Calculated properties

Formula	Symmetry	Method	Result
BaMg2Sn2	P4/nmm	r2SCAN	11 component of the elastic stiffness tensor in Voigt notation 75.7 GPa; 12 component of the elastic stiffness tensor in Voigt notation 19.8 GPa; 13 component of the elastic stiffness tensor in Voigt notation 25.3 GPa; 33 component of the elastic stiffness tensor in Voigt notation 75.7 GPa; 44 component of the elastic stiffness tensor in Voigt notation 31.2 GPa; 66 component of the elastic stiffness tensor in Voigt notation 21.9 GPa
orthorhombic NiPt₃Cu₄	Immm	r2SCAN	44 component of the elastic stiffness tensor in Voigt notation 98.7 GPa; 55 component of the elastic stiffness tensor in Voigt notation 95.4 GPa; 66 component of the elastic stiffness tensor in Voigt notation 101 GPa
tetragonal V₄Mo₅Cr	P4/mmm	r2SCAN	11 component of the elastic stiffness tensor in Voigt notation 425 GPa; 12 component of the elastic stiffness tensor in Voigt notation 158 GPa; 13 component of the elastic stiffness tensor in Voigt notation 155 GPa; 33 component of the elastic stiffness tensor in Voigt notation 420 GPa; 44 component of the elastic stiffness tensor in Voigt notation 55.0 GPa; 66 component of the elastic stiffness tensor in Voigt notation 59.8 GPa
orthorhombic C₁₀H₈CdCl₂N₂	Pban	r2SCAN+rVV10	11 component of the elastic stiffness tensor in Voigt notation 141 GPa; 12 component of the elastic stiffness tensor in Voigt notation 7.5 GPa; 13 component of the elastic stiffness tensor in Voigt notation 9.1 GPa; 22 component of the elastic stiffness tensor in Voigt notation 34.6 GPa; 23 component of the elastic stiffness tensor in Voigt notation 10.9 GPa; 33 component of the elastic stiffness tensor in Voigt notation 29.3 GPa
monoclinic Ca₃Ga₂N₄	C2/c	r2SCAN	44 component of the elastic stiffness tensor in Voigt notation 84.4 GPa; 55 component of the elastic stiffness tensor in Voigt notation 79.9 GPa; 66 component of the elastic stiffness tensor in Voigt notation 77.7 GPa; 15 component of the elastic stiffness tensor in Voigt notation -10.7 GPa; 25 component of the elastic stiffness tensor in Voigt notation 21.2 GPa; 35 component of the elastic stiffness tensor in Voigt notation 15.0 GPa
monoclinic Bi₄Sb₃Te	Pm	r2SCAN+rVV10	44 component of the elastic stiffness tensor in Voigt notation 25.8 GPa; 55 component of the elastic stiffness tensor in Voigt notation 28.8 GPa; 66 component of the elastic stiffness tensor in Voigt notation 15.6 GPa; 15 component of the elastic stiffness tensor in Voigt notation -17.7 GPa; 25 component of the elastic stiffness tensor in Voigt notation 21.0 GPa; 35 component of the elastic stiffness tensor in Voigt notation -0.4 GPa
tetragonal LaNi₂Zn₄	P4₂/mnm	r2SCAN	11 component of the elastic stiffness tensor in Voigt notation 132 GPa; 12 component of the elastic stiffness tensor in Voigt notation 87.3 GPa; 13 component of the elastic stiffness tensor in Voigt notation 86.6 GPa; 33 component of the elastic stiffness tensor in Voigt notation 155 GPa; 44 component of the elastic stiffness tensor in Voigt notation 42.3 GPa; 66 component of the elastic stiffness tensor in Voigt notation 40.3 GPa
orthorhombic CaZn₆Ga₆	Immm	r2SCAN	11 component of the elastic stiffness tensor in Voigt notation 76.8 GPa; 12 component of the elastic stiffness tensor in Voigt notation 63.6 GPa; 13 component of the elastic stiffness tensor in Voigt notation 55.7 GPa; 22 component of the elastic stiffness tensor in Voigt notation 100 GPa; 23 component of the elastic stiffness tensor in Voigt notation 59.4 GPa; 33 component of the elastic stiffness tensor in Voigt notation 99.8 GPa
monoclinic Sr₂Ag₃Zn₂	C2/m	r2SCAN	44 component of the elastic stiffness tensor in Voigt notation 28.9 GPa; 55 component of the elastic stiffness tensor in Voigt notation 15.6 GPa; 66 component of the elastic stiffness tensor in Voigt notation 19.2 GPa; 15 component of the elastic stiffness tensor in Voigt notation -1.9 GPa; 25 component of the elastic stiffness tensor in Voigt notation 4.1 GPa; 35 component of the elastic stiffness tensor in Voigt notation 3.7 GPa
monoclinic C₈H₇NO₃S	P2₁/m	r2SCAN+rVV10	46 component of the elastic stiffness tensor in Voigt notation -0.3 GPa
Au2SeBr3	P-1	r2SCAN+rVV10	24 component of the elastic stiffness tensor in Voigt notation 0.1 GPa; 25 component of the elastic stiffness tensor in Voigt notation -2.7 GPa; 26 component of the elastic stiffness tensor in Voigt notation -2.2 GPa; 34 component of the elastic stiffness tensor in Voigt notation 7.7 GPa; 35 component of the elastic stiffness tensor in Voigt notation -4.7 GPa; 36 component of the elastic stiffness tensor in Voigt notation -3.5 GPa
hexagonal Y₃WAl₃Ge₂	P6̄2m	r2SCAN	11 component of the elastic stiffness tensor in Voigt notation 158 GPa; 12 component of the elastic stiffness tensor in Voigt notation 37.5 GPa; 13 component of the elastic stiffness tensor in Voigt notation 71.2 GPa; 33 component of the elastic stiffness tensor in Voigt notation 179 GPa; 44 component of the elastic stiffness tensor in Voigt notation 84.1 GPa
monoclinic Ti₄V₂O₉	Cc	r2SCAN+U	44 component of the elastic stiffness tensor in Voigt notation 91.0 GPa; 55 component of the elastic stiffness tensor in Voigt notation 90.1 GPa; 66 component of the elastic stiffness tensor in Voigt notation 73.4 GPa; 15 component of the elastic stiffness tensor in Voigt notation -3.4 GPa; 25 component of the elastic stiffness tensor in Voigt notation 16.9 GPa; 35 component of the elastic stiffness tensor in Voigt notation 11.4 GPa
monoclinic Sc₅Ge₄	C2/m	r2SCAN	11 component of the elastic stiffness tensor in Voigt notation 164 GPa; 12 component of the elastic stiffness tensor in Voigt notation 54.4 GPa; 13 component of the elastic stiffness tensor in Voigt notation 37.4 GPa; 22 component of the elastic stiffness tensor in Voigt notation 163 GPa; 23 component of the elastic stiffness tensor in Voigt notation 68.6 GPa; 33 component of the elastic stiffness tensor in Voigt notation 170 GPa
monoclinic La₆AuTe₅	C2/m	r2SCAN+rVV10	46 component of the elastic stiffness tensor in Voigt notation 19.1 GPa
monoclinic La₂ScGaO₆	P2₁/c	r2SCAN	11 component of the elastic stiffness tensor in Voigt notation 309 GPa; 12 component of the elastic stiffness tensor in Voigt notation 124 GPa; 13 component of the elastic stiffness tensor in Voigt notation 132 GPa; 22 component of the elastic stiffness tensor in Voigt notation 254 GPa; 23 component of the elastic stiffness tensor in Voigt notation 113 GPa; 33 component of the elastic stiffness tensor in Voigt notation 275 GPa